DFT results

formula; space group; functional; volume [Å³ per atom]
AuAsTe; Cm; PBEsol; 23.0